Relaxed structures from a DFT study of Be on Ga's site next to Li on Ga's site in Ga2O3 (C2/m)

They can include metastable forms and reference structures, such as a clean host or a free molecule. Learned potentials proposed many of the starting structures, and made any amorphous part.

A periodic cell (BeGa66LiO102, net moment 1 μB), relaxed in HSE06:
170
Lattice="-3.3664 -4.563 -11.2802 -1.3865 -12.168 5.6401 -10.8923 6.084 -5.6401" pbc="T T T"
Ga -13.568 1.511 -15.267
O -13.087 -4.594 -13.46
O -13.091 -1.539 -13.483
O -13.119 1.503 -13.49
Ga -10.211 -3.03 -12.925
Ga -10.2 0.018 -12.937
O -9.211 -4.549 -12.638
O -9.214 -1.509 -12.646
Ga -13.436 -6.115 -12.303
Ga -13.408 -3.059 -12.307
Ga -13.423 -0.016 -12.325
O -5.396 -4.56 -11.679
O -11.549 -6.094 -11.587
O -11.545 -3.036 -11.617
O -11.544 -0.003 -11.64
O -13.58 -7.573 -10.893
O -7.459 -6.081 -10.919
O -13.573 -4.591 -10.861
O -7.463 -3.049 -10.912
O -13.586 -1.542 -10.893
Ga -5.571 -3.05 -10.253
Ga -11.726 -10.629 -10.23
Ga -5.567 -6.094 -10.244
Ga -11.696 -1.54 -10.229
Ga -11.712 1.516 -10.235
Ga -11.724 -7.569 -10.138
Ga -11.727 -4.634 -10.11
O -9.804 -7.601 -9.906
O -3.658 -6.098 -9.921
O -9.811 -4.566 -9.9
O -9.788 -1.527 -9.9
O -9.793 1.52 -9.913
Ga -8.818 -9.116 -9.618
Ga -8.82 -6.084 -9.633
Ga -8.814 -3.055 -9.619
Ga -8.808 0 -9.619
O -12.047 -12.156 -9.068
O -5.901 -7.616 -9.074
O -5.897 -4.572 -9.085
O -5.924 -1.533 -9.083
O -12.034 -0.014 -9.07
O -12.008 3.07 -9.103
O -12.028 -9.109 -9.039
O -11.987 -3.078 -9.011
O -11.922 -6.091 -8.828
O -8.355 -12.151 -7.852
O -8.413 -6.054 -7.861
O -8.442 -9.064 -7.825
O -8.476 -3.097 -7.811
O -8.368 -0.006 -7.837
Ga -5.437 -10.656 -7.293
Ga -11.585 -9.091 -7.269
Ga -5.426 -7.63 -7.3
Ga -5.394 -4.573 -7.319
Ga -5.443 -1.519 -7.31
Ga -11.591 0 -7.292
Ga -11.597 3.044 -7.314
Be -11.781 -6.278 -7.239
Ga -11.639 -3.021 -7.24
O -4.455 -12.179 -7.007
O -10.607 -10.623 -6.993
O -4.427 -9.15 -7.009
O -4.437 -6.106 -7.019
O -4.445 -3.034 -7.026
O -10.614 -1.528 -6.975
O -10.613 1.522 -7.008
O -10.606 4.555 -7.042
O -10.754 -7.487 -6.808
Ga -8.69 -13.676 -6.694
Ga -8.689 -10.62 -6.694
Ga -2.55 -3.055 -6.71
Ga -8.683 -1.523 -6.675
Ga -8.699 1.534 -6.682
Ga -8.702 -7.533 -6.633
Ga -8.554 -4.603 -6.605
O -10.753 -4.533 -6.381
O -12.946 -6.097 -6.127
O -6.8 -13.689 -6.026
O -6.801 -10.649 -6.022
O -12.97 -9.15 -6.026
O -6.762 -7.649 -6.021
O -6.706 -4.508 -6.011
O -6.785 -1.508 -6.013
O -6.808 1.522 -6.012
O -8.852 -12.167 -5.279
O -8.839 -9.119 -5.285
O -8.721 -6.063 -5.342
O -2.709 -4.577 -5.27
O -8.771 -3.014 -5.263
O -2.71 -1.505 -5.295
O -8.85 -0.005 -5.262
O -8.854 3.036 -5.286
O -11.068 -4.492 -4.957
Ga -13.109 -7.594 -4.691
Ga -6.974 -12.169 -4.601
Ga -6.947 -9.117 -4.615
Ga -6.973 -6.086 -4.56
Ga -6.9 -3.022 -4.575
Ga -6.964 0.009 -4.586
Ga -6.979 3.057 -4.599
O -11.155 -7.621 -4.524
O -5.054 -15.222 -4.291
O -5.063 -12.175 -4.287
O -5.041 -9.127 -4.286
O -5.047 -6.081 -4.277
O -5.007 -3.026 -4.266
O -11.17 -1.529 -4.279
O -5.049 0.004 -4.273
O -11.181 1.51 -4.259
Ga -4.074 -13.699 -4.012
Ga -4.081 -10.653 -3.991
Ga -10.174 -9.128 -4.006
Ga -4.067 -7.601 -3.987
Li -10.062 -6.104 -4.049
Ga -4.055 -4.567 -3.979
Ga -10.128 -3.019 -4.031
Ga -4.037 -1.502 -3.987
Ga -10.189 -0.004 -3.958
Ga -10.188 3.034 -3.982
O -7.299 -10.644 -3.45
O -7.273 -7.619 -3.434
O -7.247 -4.536 -3.426
O -7.279 -1.51 -3.411
O -7.294 1.53 -3.427
O -3.622 -13.709 -2.24
O -3.644 -10.624 -2.22
O -9.765 -9.12 -2.231
O -3.619 -7.592 -2.209
O -9.777 -6.087 -2.221
O -3.595 -4.559 -2.201
O -9.784 -3.079 -2.25
O -3.576 -1.507 -2.213
O -3.592 1.533 -2.218
Ga -6.853 -10.648 -1.671
Ga -6.859 -7.59 -1.657
Ga -6.842 -4.551 -1.639
Ga -6.837 -1.507 -1.624
O -5.851 -12.163 -1.389
O -5.881 -9.119 -1.366
O -5.856 -6.078 -1.36
O -11.974 -4.559 -1.382
O -5.842 -3.028 -1.357
Ga -3.927 -12.175 -1.113
Ga -3.991 -9.109 -1.067
Ga -10.06 -7.555 -1.115
Ga -10.038 -4.632 -1.1
Ga -3.932 -3.033 -1.05
Ga -3.924 0.009 -1.053
Ga -3.946 -6.077 -1.039
O -2.123 -9.095 -0.386
O -8.191 -7.607 -0.357
O -2.05 -6.09 -0.359
O -2.046 -3.048 -0.371
O -8.185 -4.551 -0.348
O -4.128 -10.648 0.35
O -4.111 -7.602 0.379
O -10.231 -6.073 0.398
O -4.097 -4.565 0.375
Ga -2.265 -10.677 0.912
Ga -2.212 -7.609 1.047
Ga -2.205 -4.57 1.048
O -6.448 -9.117 1.371
O -6.443 -6.07 1.375
Ga -5.468 -10.636 1.653
Ga -5.468 -7.593 1.657
O -2.397 -12.146 2.129
O -2.413 -9.191 2.161
O -2.539 -6.098 2.213
Ga -2.049 -12.163 3.943
Ga -2.073 -9.138 3.97

A periodic cell (BeGa66LiO102, charge -1), relaxed in HSE06:
170
Lattice="-3.3664 -4.563 -11.2802 -1.3865 -12.168 5.6401 -10.8923 6.084 -5.6401" pbc="T T T"
Ga -13.568 1.524 -15.271
O -13.098 -4.578 -13.458
O -13.098 -1.513 -13.505
O -13.099 1.527 -13.501
Ga -10.188 -3.029 -12.965
Ga -10.208 0.024 -12.945
O -9.215 -4.552 -12.653
O -9.218 -1.501 -12.67
Ga -13.452 -6.083 -12.288
Ga -13.441 -3.021 -12.347
Ga -13.465 0.009 -12.345
O -11.552 -3.032 -11.687
O -11.564 0.012 -11.661
O -5.407 -4.559 -11.645
O -11.521 -6.099 -11.549
O -7.471 -6.079 -10.919
O -13.559 -4.602 -10.866
O -7.453 -3.026 -10.93
O -13.614 -1.509 -10.946
O -13.54 -7.554 -10.848
Ga -11.632 -7.757 -10.414
Ga -11.664 -4.46 -10.266
Ga -11.711 -1.456 -10.271
Ga -11.715 -10.691 -10.236
Ga -5.585 -6.082 -10.22
Ga -5.572 -3.032 -10.231
Ga -11.721 1.542 -10.241
O -9.778 -4.526 -9.961
O -9.808 -1.507 -9.958
O -9.831 -7.59 -9.907
O -3.655 -6.081 -9.929
O -9.81 1.513 -9.911
Ga -8.813 -9.11 -9.605
Ga -8.817 -6.058 -9.583
Ga -8.785 -3.01 -9.602
Ga -8.816 -0.004 -9.612
O -12.101 -2.949 -9.153
O -12.051 -12.184 -9.083
O -12.024 -9.116 -9.114
O -5.87 -7.622 -9.087
O -5.875 -4.551 -9.082
O -5.874 -1.502 -9.087
O -12.059 0.023 -9.077
O -12.066 3.047 -9.076
O -11.853 -5.573 -8.561
O -8.233 -6.169 -7.908
O -8.296 -2.994 -7.889
O -8.368 -12.146 -7.838
O -8.421 -9.101 -7.826
O -8.395 -0.026 -7.832
O -11.059 -4.876 -7.52
Ga -11.72 -3.088 -7.385
Ga -5.452 -10.647 -7.295
Ga -11.596 -9.058 -7.313
Ga -5.471 -7.605 -7.298
Ga -5.477 -4.557 -7.284
Ga -5.449 -1.515 -7.3
Ga -11.581 -0.046 -7.304
Ga -11.597 3.019 -7.306
O -4.464 -12.17 -6.993
O -10.634 -10.611 -7.027
O -4.454 -9.131 -7.013
O -10.725 -7.495 -6.986
Be -11.685 -6.263 -6.994
O -4.467 -6.087 -7.04
O -4.45 -3.034 -7.038
O -10.658 -1.619 -7.03
O -10.618 1.493 -7.006
O -10.611 4.542 -7.003
Li -8.436 -4.597 -6.793
Ga -8.689 -13.675 -6.682
Ga -8.715 -10.615 -6.67
Ga -8.767 -7.5 -6.72
Ga -2.554 -3.039 -6.686
Ga -8.7 -1.62 -6.699
Ga -8.696 1.485 -6.679
O -6.791 -13.678 -6.016
O -6.799 -10.649 -6.011
O -12.95 -9.138 -6.011
O -6.782 -7.64 -5.998
O -12.901 -6.132 -5.981
O -6.772 -1.496 -5.998
O -6.791 1.519 -6.015
O -6.687 -4.562 -5.921
O -8.856 -12.165 -5.272
O -8.865 -9.155 -5.272
O -8.836 -6.196 -5.26
O -2.725 -4.563 -5.284
O -2.716 -1.521 -5.276
O -8.852 0.016 -5.269
O -8.851 3.041 -5.283
O -8.833 -2.926 -5.231
Ga -6.983 -6.073 -4.657
Ga -6.953 -12.152 -4.604
Ga -6.968 -9.103 -4.615
Ga -13.096 -7.6 -4.6
Ga -6.985 -3.072 -4.636
Ga -6.961 -0.029 -4.603
Ga -6.955 3.02 -4.613
O -11.132 -4.561 -4.382
O -5.027 -15.198 -4.298
O -5.028 -12.163 -4.278
O -5.031 -9.129 -4.273
O -5.04 0.008 -4.268
O -11.175 1.507 -4.261
O -11.2 -7.626 -4.233
O -5.043 -6.096 -4.241
O -5.051 -3.033 -4.238
O -11.191 -1.517 -4.243
Ga -4.055 -13.684 -3.967
Ga -4.053 -10.64 -3.963
Ga -10.197 -9.139 -3.984
Ga -4.05 -7.606 -3.98
Ga -10.173 -6.109 -4.032
Ga -4.077 -4.563 -3.989
Ga -10.163 -3.031 -3.991
Ga -4.062 -1.519 -3.978
Ga -10.178 -0.01 -3.969
Ga -10.202 3.041 -3.996
O -7.291 1.514 -3.451
O -7.278 -10.641 -3.441
O -7.279 -7.609 -3.434
O -7.334 -4.575 -3.436
O -7.28 -1.523 -3.408
O -3.56 -13.683 -2.208
O -3.611 -10.637 -2.189
O -9.748 -9.157 -2.203
O -3.584 -7.617 -2.197
O -9.771 -6.112 -2.231
O -3.618 -4.56 -2.201
O -9.767 -3.045 -2.178
O -3.603 -1.512 -2.2
O -3.602 1.532 -2.205
Ga -6.826 -10.657 -1.666
Ga -6.835 -7.612 -1.673
Ga -6.792 -4.583 -1.714
Ga -6.822 -1.517 -1.646
O -5.824 -12.169 -1.378
O -5.853 -9.129 -1.355
O -5.836 -6.101 -1.357
O -11.985 -4.568 -1.374
O -5.859 -3.049 -1.337
Ga -10.081 -7.635 -1.067
Ga -10.082 -4.609 -1.1
Ga -3.895 -12.17 -1.038
Ga -3.954 -9.129 -1.024
Ga -3.924 -6.086 -1.048
Ga -3.932 -3.033 -1.038
Ga -3.932 0.009 -1.036
O -2.052 -9.145 -0.362
O -8.187 -7.61 -0.375
O -2.042 -6.094 -0.363
O -8.177 -4.608 -0.435
O -2.046 -3.052 -0.368
O -4.083 -10.655 0.372
O -4.092 -7.612 0.376
O -10.232 -6.074 0.352
O -4.101 -4.563 0.378
Ga -2.176 -10.672 1.03
Ga -2.198 -4.571 1.045
Ga -2.197 -7.61 1.054
O -6.426 -9.122 1.368
O -6.435 -6.075 1.358
Ga -5.435 -10.646 1.659
Ga -5.446 -7.595 1.665
O -2.531 -12.161 2.215
O -2.515 -9.143 2.198
O -2.549 -6.088 2.211
Ga -2.084 -12.183 3.986
Ga -2.082 -9.128 3.975

A periodic cell (BeGa66LiO102, charge -2, net moment 1 μB), relaxed in HSE06:
170
Lattice="-3.3664 -4.563 -11.2802 -1.3865 -12.168 5.6401 -10.8923 6.084 -5.6401" pbc="T T T"
Ga -13.573 1.516 -15.267
O -13.101 -4.573 -13.476
O -13.107 -1.526 -13.488
O -13.114 1.511 -13.494
Ga -10.204 -3.026 -12.931
Ga -10.212 0.036 -12.943
O -9.222 -1.494 -12.661
O -9.216 -4.546 -12.622
Ga -13.433 -6.092 -12.312
Ga -13.434 -3.048 -12.32
Ga -13.466 -0.004 -12.331
O -5.402 -4.558 -11.662
O -11.565 0.004 -11.654
O -11.547 -6.081 -11.609
O -11.554 -3.035 -11.646
O -13.589 -7.593 -10.898
O -7.461 -6.078 -10.922
O -13.591 -4.577 -10.899
O -7.46 -3.036 -10.924
O -13.608 -1.527 -10.914
Ga -11.707 -1.532 -10.254
Ga -11.712 -10.631 -10.24
Ga -5.58 -6.086 -10.229
Ga -11.715 -4.618 -10.154
Ga -5.574 -3.037 -10.234
Ga -11.722 1.518 -10.24
Ga -11.719 -7.564 -10.134
O -9.8 -7.601 -9.942
O -3.656 -6.091 -9.926
O -9.8 -4.562 -9.859
O -9.806 -1.528 -9.94
O -9.81 1.503 -9.903
Ga -8.813 -9.108 -9.607
Ga -8.796 -6.089 -9.572
Ga -8.79 -3.038 -9.587
Ga -8.818 -0.018 -9.606
O -12.039 -12.159 -9.084
O -12.052 -9.128 -9.067
O -5.869 -7.625 -9.091
O -5.874 -4.559 -9.086
O -12.054 -3.052 -9.08
O -5.867 -1.504 -9.087
O -12.049 -0.015 -9.079
O -12.054 3.045 -9.095
O -12.006 -6.084 -8.932
O -8.2 -6.164 -7.895
O -8.267 -2.978 -7.883
O -8.365 -12.147 -7.835
O -8.405 -9.102 -7.826
O -8.378 -0.008 -7.831
Ga -5.448 -10.649 -7.294
Ga -11.574 -9.038 -7.289
Ga -5.48 -7.609 -7.297
Be -11.648 -6.183 -7.315
Ga -5.506 -4.566 -7.279
Ga -11.63 -3.086 -7.311
Ga -5.436 -1.514 -7.3
Ga -11.58 -0.033 -7.304
Ga -11.599 3.029 -7.323
O -10.785 -4.752 -7.056
O -4.461 -12.173 -7.009
O -10.626 -10.606 -7.005
O -4.457 -9.13 -7.015
O -10.696 -7.469 -7.035
O -4.476 -6.09 -7.03
O -4.466 -3.049 -7.031
O -10.623 -1.576 -7.014
O -10.616 1.505 -7.012
O -10.613 4.55 -7.012
Li -8.535 -4.587 -6.752
Ga -8.694 -13.676 -6.68
Ga -8.71 -10.611 -6.671
Ga -8.767 -7.49 -6.717
Ga -2.563 -3.051 -6.694
Ga -8.668 -1.601 -6.695
Ga -8.691 1.5 -6.672
O -12.882 -6.107 -6.087
O -6.794 -13.682 -6.02
O -6.799 -10.654 -6.009
O -12.947 -9.138 -6.014
O -6.782 -7.644 -5.989
O -6.758 -1.477 -5.996
O -6.783 1.532 -6.007
O -6.7 -4.558 -5.901
O -8.856 -12.173 -5.266
O -8.865 -9.161 -5.264
O -2.724 -4.571 -5.279
O -2.703 -1.52 -5.29
O -8.841 0.033 -5.265
O -8.849 3.044 -5.272
O -8.822 -6.207 -5.234
O -8.817 -2.904 -5.221
Ga -13.071 -7.596 -4.663
Ga -6.958 -12.152 -4.602
Ga -6.973 -9.097 -4.609
Ga -6.986 -6.061 -4.632
Ga -6.976 -3.066 -4.614
Ga -6.948 -0.013 -4.593
Ga -6.953 3.042 -4.6
O -11.125 -4.556 -4.418
O -5.039 -15.212 -4.303
O -5.039 -12.163 -4.286
O -5.041 -9.128 -4.27
O -11.191 -7.63 -4.254
O -11.191 -1.516 -4.255
O -5.024 0.016 -4.267
O -11.176 1.508 -4.272
O -5.045 -6.091 -4.239
O -5.036 -3.023 -4.245
Ga -4.066 -13.69 -3.992
Ga -4.06 -10.643 -3.983
Ga -10.198 -9.146 -3.977
Ga -4.064 -7.605 -3.974
Ga -10.177 -6.107 -4.03
Ga -4.08 -4.559 -3.983
Ga -10.158 -3.028 -3.999
Ga -4.043 -1.511 -3.987
Ga -10.179 -0.009 -3.979
Ga -10.201 3.035 -3.982
O -7.28 -10.639 -3.436
O -7.272 -7.606 -3.422
O -7.321 -4.562 -3.403
O -7.256 -1.507 -3.409
O -7.276 1.527 -3.433
O -3.613 -13.712 -2.225
O -3.607 -10.628 -2.213
O -9.752 -9.141 -2.196
O -3.597 -7.607 -2.195
O -9.782 -6.087 -2.224
O -3.6 -4.559 -2.203
O -9.76 -3.046 -2.201
O -3.592 -1.506 -2.207
O -3.599 1.536 -2.207
Ga -6.82 -10.653 -1.66
Ga -6.831 -7.6 -1.66
Ga -6.84 -4.56 -1.648
Ga -6.829 -1.513 -1.634
O -5.814 -12.163 -1.382
O -5.848 -9.123 -1.354
O -11.981 -4.567 -1.391
O -5.844 -3.04 -1.36
O -5.844 -6.081 -1.347
Ga -3.864 -12.175 -1.079
Ga -10.081 -7.609 -1.059
Ga -10.06 -4.571 -1.052
Ga -3.945 -9.127 -1.039
Ga -3.933 -6.077 -1.044
Ga -3.934 -3.031 -1.045
Ga -3.931 0.009 -1.039
O -2.049 -9.127 -0.367
O -8.187 -7.602 -0.372
O -2.041 -6.092 -0.365
O -8.193 -4.58 -0.364
O -2.044 -3.048 -0.377
O -4.078 -10.645 0.355
O -4.092 -7.607 0.377
O -10.243 -6.087 0.36
O -4.093 -4.566 0.375
Ga -2.169 -10.68 0.978
Ga -2.198 -4.572 1.04
Ga -2.201 -7.613 1.055
O -6.419 -9.117 1.369
O -6.429 -6.074 1.371
Ga -5.421 -10.636 1.652
Ga -5.444 -7.59 1.668
O -2.505 -12.166 2.172
O -2.512 -9.154 2.186
O -2.547 -6.09 2.21
Ga -2.078 -12.175 3.957
Ga -2.08 -9.133 3.966

A periodic cell (BeGa66LiO102, net moment 1 μB), relaxed in DD-r2SCAN (26.5% exact exchange):
170
Lattice="-3.3153 -4.5262 -11.2031 -1.3831 -12.0698 5.6015 -10.7797 6.0349 -5.6015" pbc="T T T"
Ga -13.413 1.499 -15.158
O -12.94 -4.554 -13.372
O -12.94 -1.525 -13.389
O -12.964 1.492 -13.396
Ga -10.1 -3.006 -12.838
Ga -10.088 0.02 -12.848
O -9.103 -4.513 -12.558
O -9.107 -1.497 -12.563
Ga -13.29 -6.064 -12.222
Ga -13.267 -3.034 -12.223
Ga -13.279 -0.016 -12.238
O -5.325 -4.524 -11.596
O -11.414 0 -11.555
O -11.422 -6.044 -11.512
O -11.418 -3.013 -11.535
O -7.375 -6.031 -10.852
O -13.441 -7.515 -10.827
O -13.436 -4.55 -10.797
O -7.378 -3.023 -10.845
O -13.445 -1.526 -10.822
Ga -11.6 -10.542 -10.156
Ga -5.503 -6.043 -10.175
Ga -5.506 -3.024 -10.184
Ga -11.573 -1.526 -10.16
Ga -11.583 1.508 -10.167
Ga -11.598 -7.509 -10.07
Ga -11.604 -4.593 -10.052
O -3.612 -6.047 -9.853
O -9.695 -7.54 -9.843
O -9.705 -4.528 -9.837
O -9.683 -1.514 -9.832
O -9.682 1.512 -9.836
Ga -8.714 -9.042 -9.552
Ga -8.719 -6.033 -9.569
Ga -8.712 -3.031 -9.556
Ga -8.706 -0.003 -9.553
O -11.927 -12.059 -9.004
O -11.914 -9.038 -8.979
O -5.842 -7.552 -9.014
O -5.838 -4.532 -9.024
O -11.869 -3.05 -8.955
O -5.864 -1.519 -9.021
O -11.912 -0.009 -9.009
O -11.893 3.048 -9.04
O -11.812 -6.035 -8.785
O -8.254 -12.056 -7.801
O -8.333 -8.994 -7.775
O -8.308 -5.998 -7.812
O -8.38 -3.071 -7.761
O -8.271 -0.006 -7.784
Ga -5.342 -4.535 -7.27
Ga -5.385 -1.506 -7.261
Ga -11.484 3.018 -7.264
Ga -5.383 -10.568 -7.245
Ga -11.453 -9.004 -7.225
Ga -5.381 -7.564 -7.249
Be -11.638 -6.245 -7.201
Ga -11.523 -3 -7.197
Ga -11.476 -0.001 -7.243
O -4.404 -12.079 -6.963
O -4.38 -9.072 -6.965
O -4.386 -6.056 -6.975
O -4.392 -3.01 -6.983
O -10.5 1.51 -6.964
O -10.489 4.516 -7.007
O -10.494 -10.537 -6.949
O -10.503 -1.517 -6.932
O -10.621 -7.43 -6.793
Ga -8.597 -10.535 -6.653
Ga -2.513 -3.03 -6.664
Ga -8.598 -13.568 -6.649
Ga -8.647 -7.467 -6.602
Ga -8.472 -4.565 -6.562
Ga -8.591 -1.512 -6.631
Ga -8.607 1.517 -6.625
O -10.637 -4.494 -6.344
O -12.806 -6.06 -6.076
O -6.725 -13.578 -5.982
O -6.729 -10.561 -5.977
O -12.823 -9.063 -5.973
O -6.699 -7.582 -5.976
O -6.637 -4.472 -5.967
O -6.711 -1.495 -5.97
O -6.732 1.507 -5.963
O -8.759 -9.043 -5.252
O -8.643 -6.012 -5.309
O -2.691 -1.493 -5.265
O -8.766 -12.069 -5.248
O -2.677 -4.535 -5.239
O -8.686 -2.987 -5.233
O -8.764 -0.003 -5.231
O -8.768 3.014 -5.248
O -10.954 -4.457 -4.923
Ga -13.006 -7.531 -4.66
Ga -6.906 -12.069 -4.571
Ga -6.879 -9.038 -4.591
Ga -6.894 0.009 -4.556
Ga -6.907 3.032 -4.564
Ga -6.909 -6.04 -4.537
Ga -6.835 -3 -4.547
O -11.045 -7.549 -4.378
O -5.004 -15.099 -4.258
O -5.014 -12.076 -4.255
O -4.993 -9.053 -4.255
O -11.062 -1.518 -4.251
O -4.999 -6.032 -4.248
O -4.96 -3.004 -4.236
O -4.999 0.005 -4.242
O -11.075 1.499 -4.229
Ga -4.027 -13.589 -3.985
Ga -4.034 -10.566 -3.965
Ga -10.034 -9.077 -3.95
Ga -4.023 -7.539 -3.96
Li -9.932 -6.024 -3.999
Ga -4.009 -4.531 -3.953
Ga -10.024 -2.995 -4.003
Ga -3.999 -1.491 -3.959
Ga -10.085 3.011 -3.951
Ga -10.087 -0.003 -3.933
O -7.242 -10.555 -3.428
O -7.213 -7.559 -3.411
O -7.186 -4.501 -3.404
O -7.215 -1.498 -3.39
O -7.231 1.517 -3.403
O -3.58 -13.599 -2.225
O -3.598 -10.537 -2.208
O -9.648 -9.051 -2.194
O -3.576 -7.531 -2.196
O -9.667 -6.036 -2.192
O -3.55 -4.522 -2.19
O -9.685 -3.052 -2.235
O -3.532 -1.496 -2.2
O -3.546 1.519 -2.205
Ga -6.796 -10.56 -1.661
Ga -6.802 -7.528 -1.646
Ga -6.785 -4.515 -1.631
Ga -6.779 -1.496 -1.617
O -5.794 -12.062 -1.386
O -5.825 -9.045 -1.36
O -5.799 -6.029 -1.355
O -11.859 -4.522 -1.373
O -5.785 -3.005 -1.356
Ga -3.886 -12.075 -1.109
Ga -3.951 -9.035 -1.061
Ga -9.963 -7.493 -1.09
Ga -9.944 -4.587 -1.082
Ga -3.908 -6.027 -1.034
Ga -3.895 -3.01 -1.044
Ga -3.887 0.007 -1.048
O -2.101 -9.024 -0.383
O -2.03 -6.042 -0.354
O -2.026 -3.023 -0.365
O -8.11 -7.545 -0.345
O -8.106 -4.511 -0.34
O -4.09 -10.567 0.341
O -4.076 -7.543 0.372
O -10.142 -6.027 0.394
O -4.064 -4.528 0.365
Ga -2.241 -10.593 0.901
Ga -2.196 -7.549 1.037
Ga -2.191 -4.532 1.039
O -6.392 -9.045 1.364
O -6.387 -6.021 1.369
Ga -5.413 -10.552 1.64
Ga -5.417 -7.532 1.644
O -2.39 -12.048 2.116
O -2.398 -9.12 2.144
O -2.529 -6.049 2.196
Ga -2.044 -12.066 3.917
Ga -2.068 -9.064 3.941

A periodic cell (BeGa66LiO102, charge -1), relaxed in DD-r2SCAN (26.5% exact exchange):
170
Lattice="-3.3153 -4.5262 -11.2031 -1.3831 -12.0698 5.6015 -10.7797 6.0349 -5.6015" pbc="T T T"
Ga -13.41 1.513 -15.161
O -12.944 -4.538 -13.361
O -12.947 -1.498 -13.408
O -12.945 1.517 -13.404
Ga -10.074 -3.002 -12.872
Ga -10.096 0.025 -12.852
O -9.105 -4.514 -12.565
O -9.108 -1.486 -12.581
Ga -13.293 -2.994 -12.256
Ga -13.319 0.013 -12.255
Ga -13.302 -6.03 -12.199
O -5.334 -4.52 -11.559
O -11.422 -3.003 -11.599
O -11.434 0.015 -11.573
O -11.391 -6.044 -11.46
O -7.366 -2.998 -10.855
O -13.471 -1.494 -10.869
O -13.396 -7.489 -10.769
O -7.384 -6.029 -10.843
O -13.416 -4.56 -10.791
Ga -11.506 -7.685 -10.326
Ga -11.588 -10.6 -10.161
Ga -11.536 -4.422 -10.192
Ga -5.504 -3.005 -10.159
Ga -11.585 -1.444 -10.197
Ga -11.596 1.53 -10.167
Ga -5.516 -6.032 -10.148
O -3.606 -6.031 -9.855
O -9.667 -4.486 -9.886
O -9.7 -1.494 -9.881
O -9.718 -7.524 -9.828
O -9.703 1.504 -9.836
Ga -8.705 -9.032 -9.534
Ga -8.709 -6.004 -9.51
Ga -8.679 -2.984 -9.531
Ga -8.711 -0.002 -9.541
O -11.978 -2.925 -9.084
O -11.929 -12.082 -9.016
O -11.902 -9.038 -9.042
O -5.805 -7.56 -9.022
O -5.813 -4.512 -9.019
O -5.81 -1.487 -9.021
O -11.937 0.024 -9.01
O -11.946 3.023 -9.009
O -11.723 -5.537 -8.511
O -8.267 -12.047 -7.782
O -8.314 -9.028 -7.768
O -8.126 -6.12 -7.846
O -8.19 -2.965 -7.83
O -8.294 -0.023 -7.774
O -10.935 -4.839 -7.471
Ga -5.389 -13.578 -7.251
Ga -11.478 -8.986 -7.255
Ga -11.596 -3.066 -7.33
Ga -11.479 2.996 -7.252
Ga -5.394 -10.558 -7.242
Ga -5.416 -7.54 -7.245
Ga -5.428 -4.518 -7.234
Ga -5.393 -1.502 -7.247
Ga -11.462 -0.045 -7.25
O -10.518 -10.525 -6.975
O -4.4 -9.054 -6.963
O -4.415 -6.033 -6.991
O -4.399 -3.01 -6.988
O -10.541 -1.606 -6.981
O -10.503 1.482 -6.956
O -10.497 4.508 -6.953
O -4.408 -12.068 -6.942
O -10.6 -7.44 -6.932
Be -11.556 -6.215 -6.939
Ga -8.664 -7.442 -6.664
Li -8.361 -4.559 -6.726
Ga -8.595 -13.563 -6.633
Ga -8.618 -10.528 -6.62
Ga -2.52 -3.013 -6.635
Ga -8.604 -1.602 -6.646
Ga -8.6 1.476 -6.629
O -6.715 -13.565 -5.967
O -6.722 -10.561 -5.961
O -12.816 -9.062 -5.961
O -6.715 1.509 -5.965
O -6.707 -7.577 -5.947
O -12.767 -6.08 -5.934
O -6.614 -4.523 -5.869
O -6.697 -1.481 -5.947
O -8.766 -12.064 -5.236
O -8.775 -9.077 -5.235
O -8.748 -6.141 -5.221
O -2.695 -4.524 -5.247
O -8.747 -2.904 -5.194
O -2.685 -1.507 -5.239
O -8.763 0.015 -5.233
O -8.761 3.018 -5.246
Ga -6.882 -12.051 -4.569
Ga -6.896 -9.028 -4.577
Ga -12.968 -7.538 -4.563
Ga -6.912 -6.02 -4.617
Ga -6.914 -3.045 -4.599
Ga -6.889 -0.026 -4.567
Ga -6.884 2.999 -4.576
O -4.976 -15.074 -4.263
O -11.025 -4.523 -4.338
O -4.977 -12.062 -4.243
O -4.98 -9.053 -4.236
O -11.091 -7.562 -4.195
O -4.994 -6.045 -4.203
O -5.001 -3.005 -4.2
O -11.08 -1.504 -4.205
O -4.988 0.011 -4.231
O -11.063 1.496 -4.226
Ga -10.09 -9.062 -3.951
Ga -10.068 -6.057 -3.995
Ga -4.03 -4.523 -3.957
Ga -10.057 -3.006 -3.955
Ga -10.096 3.018 -3.963
Ga -4.009 -13.572 -3.935
Ga -4.005 -10.551 -3.933
Ga -4.002 -7.542 -3.948
Ga -4.013 -1.503 -3.946
Ga -10.07 -0.009 -3.936
O -7.213 -10.553 -3.411
O -7.214 -7.545 -3.404
O -7.268 -4.535 -3.403
O -7.216 -1.508 -3.379
O -7.226 1.505 -3.422
O -3.517 -13.572 -2.19
O -3.564 -10.549 -2.172
O -9.645 -9.079 -2.184
O -3.54 -7.554 -2.178
O -9.667 -6.059 -2.208
O -3.574 -4.521 -2.182
O -9.662 -3.017 -2.156
O -3.559 -1.498 -2.181
O -3.557 1.522 -2.187
Ga -6.773 -7.549 -1.656
Ga -6.732 -4.544 -1.693
Ga -6.764 -10.57 -1.649
Ga -6.762 -1.503 -1.628
O -5.765 -12.07 -1.367
O -11.867 -4.528 -1.362
O -5.793 -9.055 -1.344
O -5.777 -6.05 -1.344
O -5.801 -3.022 -1.324
Ga -9.983 -7.57 -1.053
Ga -9.983 -4.568 -1.082
Ga -3.855 -12.07 -1.029
Ga -3.912 -9.054 -1.014
Ga -3.884 -6.035 -1.036
Ga -3.893 -3.007 -1.026
Ga -3.892 0.01 -1.024
O -2.027 -9.07 -0.353
O -8.107 -7.546 -0.363
O -2.018 -6.044 -0.353
O -8.097 -4.566 -0.417
O -2.024 -3.025 -0.358
O -4.048 -10.567 0.369
O -4.056 -7.549 0.373
O -10.138 -6.022 0.353
O -4.065 -4.525 0.375
Ga -2.161 -10.584 1.026
Ga -2.18 -7.547 1.049
Ga -2.179 -4.533 1.04
O -6.37 -9.045 1.365
O -6.377 -6.021 1.357
Ga -5.382 -10.556 1.652
Ga -5.392 -7.53 1.658
O -2.52 -12.061 2.204
O -2.505 -9.067 2.187
O -2.536 -6.038 2.2
Ga -2.075 -12.082 3.962
